According to DFT (r2SCAN), Tb2Ni2In in Cmmm has a nearest neighbours (Ni–Ni) of 2.40 Å, a nearest neighbours (Tb–Ni) of 2.82 Å and a nearest neighbours (Ni–In) of 2.85 Å.

According to DFT (r2SCAN), Ta3SnC2 in P63/mmc has a nearest neighbours (Ta–C) of 2.18 Å and a nearest neighbours (Ta–Sn) of 2.98 Å.

At the r²SCAN+rVV10 level, KIn2AcI6 in R3 shows a nearest neighbours (Ac–I) of 3.25 Å, a nearest neighbours (In–I) of 3.43 Å and a nearest neighbours (K–I) of 3.43 Å.

At the DFT (r2SCAN) level, tetragonal Sc₂TaIr₅B₂ in P4/mbm shows a nearest neighbours (Ir–B) of 2.25 Å, a nearest neighbours (Ta–Ir) of 2.68 Å and a nearest neighbours (Sc–B) of 2.70 Å.

According to r²SCAN+U, rhombohedral NaCoAsO₄ in R-3 has a nearest neighbours (As–O) of 1.65 Å, a nearest neighbours (Co–O) of 2.07 Å and a nearest neighbours (Na–O) of 2.21 Å.

At the DFT (r2SCAN) level, rhombohedral Sc₄NiCu₂Ga in R-3m shows a nearest neighbours (Sc–Ni) of 2.69 Å, a nearest neighbours (Sc–Cu) of 2.75 Å and a nearest neighbours (Sc–Ga) of 2.85 Å.

At the r²SCAN+U level, defect antifluorite Li₅FeO₄ shows a nearest neighbours (Fe–O) of 1.88 Å and a nearest neighbours (Li–O) of 1.90 Å.

At the DFT (r2SCAN) level, CaAg3Ge2 in Immm shows a nearest neighbours (Ge–Ge) of 2.44 Å, a nearest neighbours (Ag–Ge) of 2.61 Å and a nearest neighbours (Ca–Ag) of 3.04 Å.

At the DFT (r2SCAN) level, orthorhombic Hf₆C₄P in Cmcm shows a nearest neighbours (Hf–C) of 2.22 Å and a nearest neighbours (Hf–P) of 2.58 Å.

At the r²SCAN+rVV10 level, triclinic C₁₂H₁₂BN₈Tl in P-1 shows a nearest neighbours (C–H) of 1.08 Å, a nearest neighbours (C–N) of 1.32 Å, a nearest neighbours (B–N) of 1.54 Å and a nearest neighbours (Tl–N) of 2.60 Å.

At the r²SCAN+U level, Cu5FeO8 in F-43m shows a nearest neighbours (Fe–O) of 1.89 Å and a nearest neighbours (Cu–O) of 1.95 Å.

At the r²SCAN+rVV10 level, tetragonal TaOF₃ in P4₂/mnm shows a nearest neighbours (Ta–F) of 1.84 Å and a nearest neighbours (Ta–O) of 1.91 Å.

At the DFT (r2SCAN) level, Nb2CrIr9 in P4/mmm shows a nearest neighbours (Cr–Ir) of 2.71 Å, a nearest neighbours (Ir–Ir) of 2.71 Å and a nearest neighbours (Nb–Ir) of 2.74 Å.

At the DFT (r2SCAN) level, monoclinic NaLiV₂O₆ in C2/c shows a nearest neighbours (V–O) of 1.64 Å, a nearest neighbours (Li–O) of 1.95 Å and a nearest neighbours (Na–O) of 2.35 Å.

According to DFT (r2SCAN), triclinic Ac₃PdO₆ in P-1 has a nearest neighbours (Pd–O) of 1.96 Å and a nearest neighbours (Ac–O) of 2.40 Å.

At the DFT (r2SCAN) level, orthorhombic KAgPO₄ in Pna2₁ shows a nearest neighbours (P–O) of 1.51 Å, a nearest neighbours (Ag–O) of 2.12 Å and a nearest neighbours (K–O) of 2.65 Å.

At the DFT (r2SCAN) level, Cs2RbLuF6 in Fm-3m shows a nearest neighbours (Lu–F) of 2.13 Å, a nearest neighbours (Rb–F) of 2.66 Å and a nearest neighbours (Cs–F) of 3.40 Å.

At the r²SCAN+rVV10 level, monoclinic C₁₄H₁₂N₄PbS₂ in Pc shows a nearest neighbours (C–H) of 1.08 Å, a nearest neighbours (C–N) of 1.18 Å, a nearest neighbours (C–C) of 1.38 Å, a nearest neighbours (C–S) of 1.62 Å and a nearest neighbours (Pb–N) of 2.38 Å.

According to DFT (r2SCAN), tetragonal CoMnFeS₄ in P4₁22 has a nearest neighbours (Co–S) of 2.20 Å, a nearest neighbours (Fe–S) of 2.42 Å and a nearest neighbours (Mn–S) of 2.42 Å.

According to r²SCAN+rVV10, orthorhombic GdSe₂S in Cmcm has a nearest neighbours (Se–Se) of 2.73 Å and a nearest neighbours (Gd–S) of 2.82 Å.

According to DFT (r2SCAN), tetragonal TiCoPt₆ in P4/mmm has a nearest neighbours (Pt–Pt) of 2.75 Å, a nearest neighbours (Ti–Pt) of 2.75 Å and a nearest neighbours (Co–Pt) of 2.76 Å.

At the r²SCAN+rVV10 level, triclinic Rb₄PdP₂S₈ in P-1 shows a nearest neighbours (P–S) of 2.01 Å, a nearest neighbours (Pd–S) of 2.34 Å and a nearest neighbours (Rb–S) of 3.27 Å.

According to DFT (r2SCAN), orthorhombic Sr₃In₉Ge₂ in Immm has a nearest neighbours (In–Ge) of 2.81 Å, a nearest neighbours (In–In) of 2.87 Å, a nearest neighbours (Sr–Ge) of 3.34 Å and a nearest neighbours (Sr–In) of 3.57 Å.

According to r²SCAN+rVV10, triclinic C₁₁H₁₉NO₄ in P1 has a nearest neighbours (H–O) of 0.99 Å, a nearest neighbours (C–H) of 1.09 Å, a nearest neighbours (C–O) of 1.22 Å and a nearest neighbours (C–N) of 1.35 Å.